the dissociation of adsorbed cyclo[CH(SiI₂)CHCHCHCH] into adsorbed Cp and SiI₂ on Si-terminated IrSi(011) (lattice parameters b < a < c) was studied in harmonic transition-state theory on RPBE//rev-vdW-DF2, where its log10 of the rate constant of the forward reaction in s⁻¹ at 200 °C equals 7.7, its log10 of the rate constant of the forward reaction in s⁻¹ at 300 °C equals 8.7, its log10 of the rate constant of the forward reaction in s⁻¹ at 400 °C equals 9.4 and its log10 of the reverse reaction rate per site in s⁻¹ at unit coverages and 300 °C equals 6.2.